PET-OMat-S (machine-learned potential) gives orthorhombic Li<sub>4</sub>MnNiGe<sub>2</sub>S<sub>8</sub> (#38) an average volume per atom of 20.1 Å^3/atom.

r2SCAN+D3(BJ) gives triclinic C<sub>12</sub>H<sub>10</sub>Cl<sub>2</sub>ZnN<sub>2</sub>O<sub>4</sub> (#2) ([100] axis strained uniaxially by +3%) an energy relative to the unstrained structure of 0.814 meV per atom and a stress along the uniaxial loading direction (positive for tension) of 0.806 GPa.

HISS predicts that orthorhombic La<sub>2</sub>Cu<sub>2</sub>AlGa<sub>5</sub> (#38) has a calculated band-gap energy of 0.00 eV.

DFT-PBEsol gives hexagonal LaB<sub>4</sub>C<sub>4</sub> (#187) (-1.2% isotropic strain within the (0001) plane) an average volume per atom of 12.5 Å^3/atom.

DFT-PBEsol predicts that monoclinic AuAs<sub>3</sub>O<sub>6</sub> (#10) (remark: doubtful) has an ε<sub>∞</sub> (isotropic average) of 7.124 and a polarization-averaged long-wavelength refractive index of 2.669.

DFT (r2SCAN) predicts that trigonal Ca<sub>2</sub>AsI (#156) ([0001], [1-100] shear strain component = +2.25%) (remark: doubtful) has a m<sub>e</sub>* of 0.76 mₑ.

DFT (r2SCAN) predicts that Cr3Al (Pm-3n) has a density of states N(E) averaged over approximately E<sub>F</sub> ± 0.2 eV of 0.685 states/eV per atom, a modulus of rigidity (Hill average) of 127.5 GPa, a modulus of elasticity (Hill average) of 322.5 GPa, a C<sub>11</sub> of 432.5 GPa, a C<sub>12</sub> of 127.2 GPa and a C<sub>44</sub> of 113.0 GPa.

PET-OMat-S (machine-learned potential) gives trigonal Al<sub>2</sub>Ga<sub>2</sub>N<sub>3</sub>As (#156) ([0001] axis strained uniaxially by -1.2%) an average volume per atom of 13.6 Å^3/atom.

LAK predicts that orthorhombic Pt<sub>2</sub>NiAl<sub>3</sub> (#69) has an average volume per atom of 16.8 Å^3/atom.

DFT (r2SCAN) gives tetragonal Pd<sub>3</sub>NiAu<sub>2</sub> (#123) (ferromagnetic (100) planes stacked antiferromagnetically) (remark: doubtful: it includes the strain energy of another functional's geometry) an energy with respect to the ferromagnetically initialized state of 134.8 meV per Ni atom.

hybrid DFT (HSE06) predicts that orthorhombic Sc<sub>8</sub>BiSbTe<sub>6</sub> (#42) ([010] axis strained uniaxially by +1%) has a calculated band-gap energy of 0.00 eV.

DFT-PBEsol gives trigonal SrY<sub>2</sub>S<sub>3</sub> (#164) (P3m1-ordered, unlike-pair fraction 17%) a formation enthalpy of -2.16 eV per atom.